Computed values

vdW-DF3-opt2 run on Sc6N5 (C2/m), neutral missing nitrogen atom (VN) (site 2 of 3), Sc-rich case, periodic cell with 33 atoms (remark: doubtful: it includes the strain energy of another functional's geometry) finished: formation energy = 0.27 eV
r2SCAN meta-GGA run on Hf3C2(11-20) slab (R-3m), 4.9 Å slab finished: density of states within about 0.2 eV of the Fermi level = 0.579 states/eV per atom
HISS run on TiNb2Ru3(110) slab (P4/mmm), 8.6 Å slab finished: calculated band gap = 0.00 eV
DFT (PBEsol) run on Fe3N2 (Pnma) finished: magnetic moment = 0.99 μB/atom
MS-PBEl run on Sc4PtCu2Al (R-3m), silver dopant on a copper site (AgCu), on 1 of 8 sublattice sites finished: density of states within about 0.4 eV of the Fermi level = 0.612 states/eV per atom
PET-OMat-S (machine-learned potential) run on Ru12AlGa2 (I4/m) finished: volume = 13.9 Å³/atom
mBEEF run on Hf3Zr2Se10, freestanding sheet finished: ionization potential = 6.21 eV
r2SCAN meta-GGA run on Ti2TaSn (P4/mmm) finished: lattice constant a = 3.423 Å, lattice constant c = 6.188 Å
HSE06 hybrid DFT run on PtRh5Al6 (Cmmm) (remark: doubtful: it includes the strain energy of another functional's geometry) finished: formation energy = -1.30 eV/atom
HISS run on Pb2AuI7(100) slab (P-1), 17.3 Å slab (remark: doubtful: it includes the strain energy of another functional's geometry) finished: surface energy = 0.06 J/m2
DFT (PBEsol) run on Ru3Rh3Co2(11-20) slab (R-3m), 4.0 Å slab finished: mean distance to the nearest neighbour = 2.434 Å, distance between the film's outermost nuclei = 2.497 Å, shortest distance between two atoms = 2.227 Å
PBEsol+DMFT run on PtNiCu2 (I4/mmm) finished: largest lasting moment of a d shell in the paramagnet = 0.393 μB, largest instantaneous moment of a d shell = 1.018 μB
r2SCAN meta-GGA run on Cd7Se6Te (R3m), neutral missing cadmium atom (VCd) (site 7 of 7), 42-atom supercell, referenced to the pure elements finished: formation energy = 3.80 eV
DFT-LDA run on La3Zn8In3 (C2/m) finished: density of states within about 0.4 eV of the Fermi level = 0.523 states/eV per atom
r2SCAN meta-GGA run on Y2CoAl (P4/mmm), (110) surface, 7.2 Å film finished: work function = 3.72 eV
r2SCAN meta-GGA run on LaPd4Sn2(101) slab (I4/mcm), 5.8 Å slab finished: surface energy = 1.09 J/m2
r2SCAN meta-GGA run on Chevrel-phase Mo3Te4, boron dopant on a tellurium site (BTe) (3-fold site), on 1 of 16 sublattice sites finished: lattice constant a = 10.32 Å, lattice constant c = 12.03 Å, mean distance from the doped site to its 3 nearest neighbours = 2.058 Å, change in volume per atom = -0.352 %
HSE06 hybrid DFT run on LuPb2(101) slab (I4/mmm), 7.3 Å slab finished: density of states within about 0.2 eV of the Fermi level = 0.722 states/eV per atom
HSE06 hybrid DFT run on Cd3Zn4O7 (Cm), aluminum dopant on a zinc site (AlZn) (site 4 of 4), on 1 of 8 sublattice sites finished: calculated widest gap near the Fermi level = 1.405 eV, calculated gap between filled and empty levels = 0.000 eV
HISS run on CdZnO2(100) slab (Pna21), 5.9 Å slab finished: calculated band gap = 2.88 eV
vdW-DF2 run on MnIr3 (P63/mmc) (remark: not the ground state) finished: formation energy = -0.14 eV/atom
r2SCAN meta-GGA run on V3Sn (P4/mmm), neutral V-on-Sn antisite, 32-atom cell finished: density of states within about 0.4 eV of the Fermi level = 0.923 states/eV per atom
rigid-ion Morse (force field) run on GeO2(001) slab (C2/m), 6.0 Å slab finished: surface energy = 1.42 J/m2
DFT (PBEsol) run on K5CuBi2 (R-3m) finished: shear modulus (Hill average) = 4.39 GPa, Young's modulus (Hill average) = 12.01 GPa, elastic constant C11 = 29.25 GPa, elastic constant C12 = 12.56 GPa, elastic constant C13 = 3.47 GPa, elastic constant C33 = 39.99 GPa